| formula | symmetry | method | formation energy per atom [eV atom⁻¹] |
|---|---|---|---|
| La$_2$PtNiZn$_4$ | Amm2, #38 | PET-OMat-S (machine-learned potential) | -0.56 |